When a Pb dopant on an Al site (site 6 of 6) in monoclinic Al6N2P3As [#8] (1 in 18) is calculated with HSE, the substitution energy is 3.71 eV.
When a neutral Cr-on-In antisite (6-fold site) in orthorhombic In2CrSe4 [#74] (28-atom cell, from the pure elements) is calculated with HSE (remark: doubtful: it includes the strain energy of another functional's geometry), the formation energy is -0.60 eV.